{"formula": "KNaGe₂As₂", "case": "(112̄0)-cut slab, roughly 8 Å in thickness, outermost Na sites occupied by In", "xc": "GGA-PBEsol", "ionization energy [eV]": 3.37}
{"formula": "(001) Au₂Ag₈Zn surface", "sg": "C2/m", "case": "12.3 Å thick", "xc": "HSE", "theoretical energy gap [eV]": 0.00}
{"formula": "D022 NbAl3", "sg": "I4/mmm", "case": "In substituting for Al (site 2 of 2), 6.67% In", "xc": "r²SCAN", "near-Fermi-level density of states (DOS, window half-width ≈ 0.4 eV) [states/eV per atom]": 0.167}
{"formula": "Y2PdAu3Ga4", "sg": "P-4m2", "case": "neutral Au-on-Y antisite, 30-atom cell", "xc": "r²SCAN", "mean outward NN displacement Δr around the defect [Å]": 0.007, "maximum host-atom displacement [Å]": 0.121}
{"formula": "GaAl₇P₈", "sg": "P4̄2m", "case": "Si-for-Al substitution (site 2 of 4), 1 in every 14 substituted", "xc": "DD-r2SCANH", "remark": "doubtful", "net magnetic moment of the simulation cell (spin only) [μ_B]": 0.000, "maximum atom-resolved spin moment [μ_B]": 0.000}
{"formula": "GaAl₇N₄P₄", "sg": "Cm", "case": "neutral P vacancy (site 4 of 4), supercell size: 48 atoms, reference: pure elements", "xc": "GGA-PBEsol", "E_f [eV]": 1.39}
{"formula": "BaAg3Sn", "sg": "I4mm", "xc": "HSE", "remark": "doubtful: it includes the strain energy of another functional's geometry", "E_form [eV atom⁻¹]": -0.29}
{"formula": "(112̄0) SrAgCu surface", "sg": "P6̄m2", "case": "13.4 Å thick", "xc": "GGA-PBEsol", "theoretical energy gap [eV]": 0.00}
{"formula": "CaTl₂HgF₆", "sg": "P1", "case": "neutral Tl vacancy (6-fold site), 30-atom simulation cell", "xc": "r²SCAN", "net magnetic moment of the simulation cell (spin only) [μ_B]": 1, "maximum atom-resolved spin moment [μ_B]": 0.362}
{"formula": "ScHfZr₆", "sg": "Amm2", "case": "neutral Sc vacancy, 32-atom simulation cell", "xc": "HSE", "near-Fermi-level density of states (DOS, window half-width ≈ 0.4 eV) [states/eV per atom]": 0.673}
{"formula": "Sr₃Au₂Sn", "sg": "P4/mmm", "xc": "GGA-PBEsol", "a [Å]": 3.788, "c-axis length [Å]": 11.75, "ρ [g/cc]": 7.637, "average distance from each atom to its closest neighbor [Å]": 3.293, "separation of the closest pair of atoms [Å]": 3.266}
{"formula": "Mg₂Cd₄S₄TeSe", "sg": "Cm", "xc": "PBE0-1/3", "theoretical energy gap [eV]": 3.56}
{"formula": "PtAg₄", "sg": "R3̄m", "case": "Cd-for-Ag substitution (next to 12 Ag), 1 in every 28 substituted", "xc": "GGA-PBEsol", "near-Fermi-level density of states (DOS, window half-width ≈ 0.4 eV) [states/eV per atom]": 0.334}
{"formula": "Pd₂InSb", "sg": "P6̄m2", "case": "Mg-for-In substitution, 1 in every 8 substituted", "xc": "r²SCAN", "a [Å]": 4.100, "c-axis length [Å]": 5.536, "average distance from the dopant site to its 6 nearest neighbors [Å]": 2.767, "volumetric strain based on volume per atom [%]": -0.375}
{"formula": "(100) Al₂PAs surface", "sg": "Pmn2₁", "case": "7.9 Å thick", "xc": "MS1", "ionization energy [eV]": 5.92}
{"formula": "PbCdZn2Se4", "sg": "I-4", "case": "(100) surface, 9.2 Å film", "xc": "vdW-DF2", "remark": "doubtful: it includes the strain energy of another functional's geometry", "γ_surf [J/m^2]": 0.38}
{"formula": "Hf5Ta2C7", "sg": "C2/m", "case": "neutral C vacancy (site 4 of 4), 42-atom cell, from the pure elements", "xc": "GAM", "remark": "doubtful: it includes the strain energy of another functional's geometry", "E_f [eV]": -0.24}
{"formula": "(112̄0) TaNb₂C₂ surface", "sg": "R3̄m", "case": "9.4 Å thick", "xc": "GGA-PBEsol", "near-Fermi-level density of states (DOS, window half-width ≈ 0.2 eV) [states/eV per atom]": 0.613}
{"formula": "La₂Pt₃GaSi₄", "sg": "C222", "case": "Ba-for-La substitution, 1 in every 6 substituted", "xc": "HISS", "near-Fermi-level density of states (DOS, window half-width ≈ 0.4 eV) [states/eV per atom]": 0.269}
{"formula": "Mo₂C", "sg": "P3̄1m", "case": "Ag-for-Mo substitution, 1 in every 18 substituted", "xc": "TM", "remark": "doubtful: it includes the strain energy of another functional's geometry", "energy of substitution [eV]": 2.52}
{"formula": "Ga₂GeO", "sg": "Fdd2", "xc": "r²SCAN", "near-Fermi-level density of states (DOS, window half-width ≈ 0.4 eV) [states/eV per atom]": 0.100}
{"formula": "BaCaPd10", "sg": "Pmmm", "case": "neutral Pd vacancy (site 4 of 5), 24-atom cell", "xc": "r²SCAN", "mean outward NN displacement Δr around the defect [Å]": -0.034, "maximum host-atom displacement [Å]": 0.162}
{"formula": "(100) InAlAsSb surface", "sg": "Pmn2₁", "case": "19.5 Å thick", "xc": "HSE", "theoretical energy gap [eV]": 1.53}
{"formula": "Ge3Si8C", "sg": "Cm", "xc": "HSEsol+SOC", "near-Fermi-level density of states (DOS, window half-width ≈ 0.4 eV) [states/eV per atom]": 0.034}
{"formula": "(112̄0) BaMoSbO₆ surface", "sg": "P312", "case": "10.8 Å thick", "xc": "r²SCAN", "γ_surf [J/m^2]": 0.56}
{"formula": "(110) Mo₂RuCu surface", "sg": "P4mm", "case": "6.7 Å thick", "xc": "GGA-PBEsol", "theoretical energy gap [eV]": 0.00}
{"formula": "(101) Rh₅Ni₄ surface", "sg": "I4/mmm", "case": "6.6 Å thick", "xc": "r²SCAN", "γ_surf [J/m^2]": 2.37}
{"formula": "ZrNiSi", "sg": "Pnma", "case": "neutral Si vacancy, supercell size: 24 atoms, reference: pure elements", "xc": "r2SCAN+SOC", "E_f [eV]": 3.71}
{"formula": "AlBN₂", "sg": "P3m1", "case": "neutral N on the Al site, supercell size: 36 atoms, reference: pure elements", "xc": "PBEsol+D3(BJ)", "remark": "doubtful: it includes the strain energy of another functional's geometry", "E_f [eV]": 6.28}
{"formula": "ScCoP", "sg": "P31m", "case": "neutral P vacancy (next to 6 Co and 3 Sc), 27-atom simulation cell", "xc": "r²SCAN", "mean outward NN displacement Δr around the defect [Å]": -0.005, "maximum host-atom displacement [Å]": 0.407}
{"formula": "SrIrCuZn", "sg": "R3m", "case": "(11-20) surface, 6.4 Å film", "xc": "r²SCAN", "γ_surf [J/m^2]": 1.16}
{"formula": "(110) CaSbO₄ surface", "sg": "P1̄", "case": "11.4 Å thick", "xc": "r²SCAN", "ionization energy [eV]": 6.49}